With HSE, we obtain for a neutral Se-on-S antisite (site 3 of 5) in Pb7S5SeTe in Cm (42-atom simulation cell, with respect to the elemental phases) a formation energy E_f of -0.06 eV.
With LDA, we obtain for a neutral Al monovacancy in a sheet of AlSCl (36-atom simulation cell, with respect to the elemental phases) (remark: doubtful: it includes the strain energy of another functional's geometry) a formation energy E_f of 6.36 eV.
Calculations on a neutral Pt monovacancy (next to 8 Pt and 4 Ti) in YTiPt6 in P4/mmm (32-atom simulation cell, with respect to the elemental phases) with MS-B86bl (remark: doubtful: it includes the strain energy of another functional's geometry) yield a formation energy E_f of 2.53 eV.
Calculations on a neutral Cd monovacancy (site 5 of 6) in Cd6SSe4Te in Cm (36-atom simulation cell, with respect to the elemental phases) with HSE (remark: doubtful: it includes the strain energy of another functional's geometry) yield a formation energy E_f of 4.27 eV.
Calculations on a neutral Pd-on-Ir antisite in IrPt4Pd3 in C2/m (32-atom simulation cell, with respect to the elemental phases) with r²SCAN yield a formation energy E_f of -0.42 eV.
Calculations on a neutral N monovacancy (site 4 of 4) in Y2InAlN4 in Pm (32-atom simulation cell, with respect to the elemental phases) with r²SCAN yield a formation energy E_f of 2.35 eV.
With r2SCAN+SOC, we obtain for a neutral Te monovacancy (next to 2 Cd and 2 Zn) in Cd3ZnSe2Te2 in Pmm2 (32-atom simulation cell, with respect to the elemental phases) (remark: doubtful: it includes the strain energy of another functional's geometry) a formation energy E_f of 2.69 eV.
With LDA, we obtain for the neutral O interstitial in Ni3CuAl4 in Im-3m (32-atom simulation cell, with respect to the elemental phases) (remark: doubtful: it includes the strain energy of another functional's geometry) a formation energy E_f of -1.60 eV.
Calculations on a neutral vanadium-on-Zr antisite in Zr2VCo3 in R-3m (24-atom simulation cell, with respect to the elemental phases) with r²SCAN (remark: doubtful) yield a formation energy E_f of 0.54 eV.
With PET-OMat-S (machine-learned potential), we obtain for the neutral C interstitial in NbW3Al2N6 in P1 (36-atom simulation cell, with respect to the elemental phases) a formation energy E_f of 1.15 eV.
With optB88-vdW, we obtain for a neutral Pb-on-Sn antisite (next to 1 Se and 5 Te) in Pb2SnSeTe2 in P1 (24-atom cell, from the pure elements) (remark: doubtful: it includes the strain energy of another functional's geometry) a formation energy E_f of -0.16 eV.
Calculations on a neutral C vacancy in a sheet of Ta3CSe3 (28-atom cell, from the pure elements) with HSE (remark: doubtful: it includes the strain energy of another functional's geometry) yield a formation energy E_f of 2.20 eV.
With PET-OMAD-S (machine-learned potential), we obtain for a neutral Si monovacancy (site 3 of 3) in NbWSi3C5 in P3m1 (40-atom simulation cell, with respect to the elemental phases) a formation energy E_f of 6.36 eV.
With BEEF-vdW, we obtain for a neutral C interstitial in Zr3CN2 in P-6m2 (36-atom simulation cell, with respect to the elemental phases) (remark: doubtful: it includes the strain energy of another functional's geometry) a formation energy E_f of 3.51 eV.
Calculations on a neutral Ni monovacancy in NiCu7 in P2/m (supercell of 32 atoms, under nickel-rich conditions) with SevenNet-l3i5 (machine-learned potential) yield a formation energy E_f of 1.03 eV.
Calculations on a neutral Au monovacancy in Ca2Ir3AuGe4 in P-4m2 (40-atom simulation cell, with respect to the elemental phases) with vdW-DF3-opt1 (remark: doubtful: it includes the strain energy of another functional's geometry) yield a formation energy E_f of 0.03 eV.
Calculations on a neutral Cl vacancy (site 4 of 5) in Li4CuCl5 in R3m (40-atom cell, from the pure elements) with PET-OMat-S (machine-learned potential) yield a formation energy E_f of 4.69 eV.
With GGA-PBEsol, we obtain for a neutral Ge interstitial in Ge3Si4 in R-3m (supercell of 42 atoms, under silicon-rich conditions) a formation energy E_f of 3.04 eV.
With PET-OMat-S (machine-learned potential), we obtain for a neutral Al vacancy (next to 9 Al, 1 Fe and 1 Mn) in MnFeAl12 in Amm2 (28-atom cell, from the pure elements) a formation energy E_f of 1.32 eV.
Calculations on the neutral C interstitial in Sc3Se in P1 (supercell of 32 atoms, under scandium-rich conditions) with r²SCAN yield a formation energy E_f of -0.62 eV.
Calculations on a neutral Mg interstitial in BaMgGe in P213 (24-atom simulation cell, with respect to the elemental phases) with HSE (remark: doubtful: it includes the strain energy of another functional's geometry) yield a formation energy E_f of 2.26 eV.
With PET-MAD-S 1.6 (machine-learned potential), we obtain for a neutral In-on-Sc antisite in ScCuIn in P31m (27-atom simulation cell, with respect to the elemental phases) a formation energy E_f of 1.37 eV.
With SOGGA11, we obtain for a neutral Sn monovacancy (site 2 of 3) in ordered Sn0.25Si0.75 in P3m1 (supercell of 36 atoms, under silicon-rich conditions) (remark: doubtful: it includes the strain energy of another functional's geometry) a formation energy E_f of 2.40 eV.
Calculations on a neutral C vacancy (site 3 of 4) in Zr6TiC7 in R-3m (42-atom cell, from the pure elements) with GGA-PBEsol yield a formation energy E_f of 0.87 eV.
Calculations on a neutral In monovacancy in In2GaAl3Sb6 in Pmm2 (48-atom simulation cell, with respect to the elemental phases) with r²SCAN (remark: doubtful) yield a formation energy E_f of 2.60 eV.
Calculations on a neutral vanadium-on-Mo antisite (site 2 of 3) in VMo7 in R-3m (supercell of 32 atoms, under vanadium-rich conditions) with r2SCAN+SOC (remark: doubtful: it includes the strain energy of another functional's geometry) yield a formation energy E_f of -0.43 eV.
With HSE, we obtain for a neutral F monovacancy in MnVP2O8F2 in P-1 (28-atom simulation cell, with respect to the elemental phases) (remark: doubtful: it includes the strain energy of another functional's geometry) a formation energy E_f of 2.53 eV.
Calculations on a neutral vanadium monovacancy in SrGeV2O8 in P-3 (36-atom simulation cell, with respect to the elemental phases) with vdW-DF-cx (remark: doubtful: it includes the strain energy of another functional's geometry) yield a formation energy E_f of 11.53 eV.
Calculations on a neutral Pt interstitial in La2Pt3InGa4 in P-4m2 (30-atom simulation cell, with respect to the elemental phases) with HSE (remark: doubtful: it includes the strain energy of another functional's geometry) yield a formation energy E_f of 0.42 eV.
With HSE, we obtain for a neutral Zr monovacancy (site 2 of 2) in Zr2Ti3NbN6 in Pm (24-atom simulation cell, with respect to the elemental phases) (remark: doubtful: it includes the strain energy of another functional's geometry) a formation energy E_f of 3.09 eV.
Calculations on a neutral Ga monovacancy (site 2 of 2) in CdGa2Se2Te2 in P1 (35-atom simulation cell, with respect to the elemental phases) with r²SCAN yield a formation energy E_f of 3.22 eV.
Calculations on a neutral Ta interstitial in TaMoSSe3 in P3m1 (48-atom simulation cell, with respect to the elemental phases) with LDA (remark: doubtful: it includes the strain energy of another functional's geometry) yield a formation energy E_f of -0.30 eV.